Relaxed structures from a DFT study of Ti on In's site in InAlP2 (P-4m2)

They can include metastable forms and reference structures, such as a clean host or a free molecule. Learned potentials proposed many of the starting structures, and made any amorphous part.

A periodic cell (Al12In11P24Ti, charge +1), relaxed in DD-RSH-CAM:
48
Lattice="-4.0164 -8.0328 -5.6938 4.0164 -8.0328 5.6938 -8.0328 4.0164 5.6938" pbc="T T T"
Al -6.056 -6.047 -2.855
P -2.017 -12.027 -1.565
P -6.02 -8.033 -1.551
P -6.064 -4.035 -1.57
P -2.035 -4.047 -1.571
P -2.011 -8.042 -1.548
In -4.019 -12.035 0
In -4.018 -8.039 0.017
In 0.005 -8.036 0.009
In -8.068 -4.019 0.01
In -4.045 -4.029 -0.01
Ti -0.009 -0.004 0.008
P -0.014 -14.175 1.475
P -8.021 -6.029 1.545
P -8.031 -2.003 1.542
P -4.024 -2.02 1.539
P -0.003 -1.899 1.472
P -4.03 -10.05 1.579
P 0.017 -10.064 1.566
P -4.005 -6.023 1.554
P 0.025 -6.004 1.559
Al -2.005 -10.047 2.849
Al -10.023 -6.004 2.828
Al -6.011 -6.018 2.846
Al -1.991 -6.019 2.843
Al -10.034 -2.041 2.831
Al -6.026 -2.014 2.843
Al -2.024 -1.984 2.831
Al -6.045 -10.024 2.862
P -6.006 -8.023 4.144
P -1.954 -8.033 4.134
P -6.031 -4.014 4.138
P -1.987 -3.997 4.11
P -6.027 -0.006 4.135
P -6.174 -12.048 4.209
P 2.144 -8.032 4.201
In -8.025 -8.046 5.665
In -3.981 -8.03 5.681
In 0.036 -8.025 5.721
In -4.005 -4.008 5.665
In -8.043 0.009 5.658
In -4.019 -0.003 5.689
P -4.017 -6.015 7.227
P -4.006 -2.013 7.237
P -0.031 -6.003 7.257
Al -5.998 -6.05 8.545
Al -2.045 -6.037 8.549
Al -5.991 -1.986 8.542

A periodic cell (Al12In11P24Ti, net moment 1 μB), relaxed in DD-RSH-CAM:
48
Lattice="-4.0164 -8.0328 -5.6938 4.0164 -8.0328 5.6938 -8.0328 4.0164 5.6938" pbc="T T T"
Al -6.025 -6.024 -2.854
P -1.993 -12.054 -1.565
P -6.025 -8.031 -1.562
P -1.997 -8.036 -1.562
P -6.05 -4.019 -1.554
P -2.013 -4.018 -1.561
In -3.999 -12.05 -0.007
In -4.01 -8.03 -0.01
In -8.089 -4.014 -0.021
In -4.027 -4.014 -0.008
P 0.002 -14.139 1.539
P 0.01 -10.073 1.534
P -4.007 -10.038 1.543
P -8.031 -6.019 1.539
P -4.008 -6.024 1.547
P 0.016 -5.999 1.532
P -8.034 -2.007 1.538
P -4.013 -2.003 1.542
P 0.002 -1.928 1.537
Al -6.019 -10.044 2.831
Al -1.996 -10.049 2.836
Al -10.035 -6.027 2.84
Al -6.02 -6.023 2.837
Al -1.988 -6.022 2.834
Al -10.039 -2.01 2.842
Al -6.025 -2.006 2.834
Al -2.004 -2.007 2.841
P -6.123 -12.048 4.129
P -6.011 -8.037 4.122
P -1.963 -8.036 4.124
P 2.117 -8.04 4.123
P -6.026 -4.014 4.128
P -1.992 -4.017 4.129
P -6.031 0.006 4.122
In -8.015 -8.085 5.683
In -3.988 -8.038 5.667
In 0.07 -8.036 5.668
In -8.027 -4.02 5.696
In -4.008 -4.017 5.675
In -8.035 0.049 5.684
In -4.02 0.005 5.679
Ti -8.03 4.015 5.694
P -4.01 -6.032 7.22
P 0.005 -6.034 7.23
P -4.007 -2.005 7.224
Al -6.013 -6.035 8.522
Al -2.008 -6.021 8.521
Al -6.008 -2.009 8.524

A periodic cell (Al12In11P24Ti, charge -1, net moment 2 μB), relaxed in DD-RSH-CAM:
48
Lattice="-4.0164 -8.0328 -5.6938 4.0164 -8.0328 5.6938 -8.0328 4.0164 5.6938" pbc="T T T"
Ti -4.015 -8.034 -5.689
Al -2.026 -10.061 -2.843
Al -6.005 -6.007 -2.848
Al -2.027 -6.002 -2.844
P -1.986 -12.069 -1.554
P -6.026 -8.03 -1.561
P -2.002 -8.03 -1.569
P -6.036 -4.004 -1.541
P -1.993 -4 -1.545
In -3.998 -12.062 -0.005
In 0.005 -12.108 0.028
In -4.009 -8.027 -0.015
In -0.01 -8.036 0.004
In -8.086 -4.011 -0.032
In -4.011 -4.005 -0.005
In 0.001 -3.959 0.032
P -0.003 -10.058 1.534
P -4.01 -10.037 1.534
P -8.043 -6.015 1.549
P -4.017 -6.021 1.549
P -0.003 -6.012 1.533
P 0.001 -14.105 1.565
P -8.041 -2.013 1.553
P -4.014 -1.999 1.551
P 0 -1.96 1.568
Al -6.016 -10.06 2.841
Al -2.004 -10.042 2.839
Al 1.999 -10.028 2.843
Al -6.033 -6.028 2.842
Al -2.002 -6.03 2.843
Al 1.998 -6.048 2.845
Al -6.028 -2 2.84
Al -1.992 -2.021 2.848
P -6.074 -12.049 4.12
P -6.034 -8.038 4.13
P -2.006 -8.037 4.139
P 2.061 -8.04 4.12
P -6.032 -4.015 4.135
P -2.011 -4.028 4.149
P -6.036 0.007 4.135
In -4.021 -8.039 5.687
In 0.054 -8.037 5.651
In -4.021 -4.021 5.698
In -4.02 0.007 5.687
P -4.015 -6.033 7.243
P 0.014 -6.043 7.234
P -4.019 -2.003 7.239
Al -1.992 -6.008 8.533

A periodic cell (Al12In11P24Ti, charge -3), relaxed in DD-RSH-CAM:
48
Lattice="-4.0164 -8.0328 -5.6938 4.0164 -8.0328 5.6938 -8.0328 4.0164 5.6938" pbc="T T T"
Al -5.983 -6.039 -2.856
Al -2.016 -10.035 -2.833
Al -2.009 -6.022 -2.832
P -1.993 -12.058 -1.564
P -6.031 -4.021 -1.557
P -6.035 -8.036 -1.542
P -1.992 -8.029 -1.53
P -1.976 -3.994 -1.548
In -8.112 -4.003 -0.069
In -4.016 -8.04 0.007
In 0.014 -8.044 0.022
In -4.003 -3.994 -0.013
Ti 0.003 -0.024 0.022
In -0.016 -12.129 0.053
In 0.014 -3.945 0.058
P -8.052 -5.996 1.537
P -4.02 -6.014 1.549
P 0 -6.018 1.548
P -8.045 -2.018 1.543
P 0.025 -14.186 1.555
P -4.006 -10.057 1.552
P 0.016 -10.061 1.561
P -4.011 -1.989 1.554
P 0.021 -1.91 1.562
Al -6.044 -10.063 2.832
Al -1.995 -10.044 2.846
Al -6.05 -6.031 2.831
Al -2.006 -6.039 2.844
Al -6.035 -1.995 2.825
Al -1.982 -1.997 2.832
P -6.148 -12.045 4.12
P -6.064 -8.044 4.117
P -2.009 -8.04 4.148
P -6.036 -4.014 4.115
P -1.997 -4.022 4.126
P -6.052 0.013 4.117
P 2.124 -8.014 4.154
In 0.068 -8.029 5.644
In -4.05 -8.048 5.673
In -4.017 -4.02 5.668
In 0.02 -4.039 5.686
In -4.046 0.021 5.684
P -4.026 -6.031 7.221
P -4.03 -2.006 7.214
P 0.021 -6.043 7.252
Al -2.015 -6.005 8.523
Al -6.019 -2.024 8.545
Al -6.006 -5.984 8.563

A periodic cell (Al12In11P24Ti, charge -2, net moment 3 μB), relaxed in DD-RSH-CAM:
48
Lattice="-4.0164 -8.0328 -5.6938 4.0164 -8.0328 5.6938 -8.0328 4.0164 5.6938" pbc="T T T"
Ti -4.009 -8.029 -5.684
Al -2.023 -10.051 -2.836
Al -5.999 -6.007 -2.845
Al -2.022 -5.999 -2.836
P -1.986 -12.067 -1.553
P -6.029 -8.024 -1.554
P -2.002 -8.025 -1.557
P -6.037 -4.001 -1.538
P -1.992 -3.991 -1.542
In -3.997 -12.061 -0.004
In 0.005 -12.109 0.031
In -4.012 -8.024 -0.007
In -0.004 -8.03 0.009
In -8.098 -4.004 -0.04
In -4.011 -3.995 -0.002
In 0.001 -3.946 0.037
P -0.001 -10.056 1.536
P -4.004 -10.036 1.539
P -8.047 -6.005 1.546
P -0.002 -6.004 1.536
P -8.044 -2.009 1.549
P 0.008 -14.105 1.574
P -4.019 -6.013 1.553
P -4.012 -1.989 1.557
P 0.004 -1.947 1.578
Al -6.019 -10.059 2.834
Al -2 -10.039 2.843
Al 2.004 -10.02 2.845
Al -6.039 -6.022 2.839
Al -2.003 -6.026 2.844
Al 2.002 -6.046 2.844
Al -6.032 -1.993 2.837
Al -1.988 -2.01 2.852
P -6.086 -12.047 4.106
P -6.038 -8.037 4.123
P -2.001 -8.032 4.14
P 2.075 -8.033 4.119
P -6.033 -4.009 4.129
P -2.008 -4.024 4.145
P -6.042 0.017 4.129
In 0.063 -8.033 5.649
In -4.024 -8.037 5.679
In -4.021 -4.016 5.69
In -4.03 0.015 5.686
P -4.02 -6.03 7.234
P 0.021 -6.043 7.235
P -4.021 -1.999 7.233
Al -1.995 -6.003 8.521

A periodic cell (Al12In11P24Ti, charge -3, net moment 2 μB), relaxed in DD-RSH-CAM:
48
Lattice="-4.0164 -8.0328 -5.6938 4.0164 -8.0328 5.6938 -8.0328 4.0164 5.6938" pbc="T T T"
Al -2.02 -10.056 -2.827
Al -5.998 -6.011 -2.846
Al -2.021 -6.002 -2.829
P -1.984 -12.077 -1.551
P -6.03 -8.026 -1.555
P -2 -8.028 -1.553
P -6.043 -4.007 -1.536
P -1.99 -3.993 -1.539
In 0.006 -12.124 0.034
In -4.014 -8.029 -0.006
In 0.001 -8.034 0.01
Ti -12.039 -4.02 0.012
In -8.112 -4.008 -0.042
In -4.013 -4.001 0.001
In 0 -3.94 0.043
P 0.002 -10.063 1.533
P -4.003 -10.04 1.542
P -8.053 -6.008 1.547
P 0.001 -6.005 1.537
P 0.013 -14.117 1.584
P -4.02 -6.019 1.558
P -8.051 -2.011 1.55
P -4.009 -1.993 1.561
P 0.011 -1.946 1.592
Al -6.024 -10.065 2.826
Al -1.998 -10.047 2.842
Al 2.005 -10.025 2.844
Al 2.005 -6.054 2.844
Al -6.044 -6.03 2.837
Al -2.001 -6.032 2.843
Al -6.036 -1.995 2.832
Al -1.986 -2.012 2.852
P -6.094 -12.053 4.091
P -6.041 -8.046 4.118
P -1.999 -8.04 4.137
P 2.084 -8.041 4.112
P -6.033 -4.013 4.12
P -2.008 -4.029 4.14
P -6.049 0.014 4.125
In 0.072 -8.039 5.645
In -4.025 -8.043 5.674
In -4.022 -4.023 5.686
In 0.018 -4.032 5.69
In -4.034 0.012 5.684
P -4.023 -6.036 7.231
P 0.023 -6.049 7.236
P -4.025 -2.007 7.228
Al -1.998 -6.01 8.515
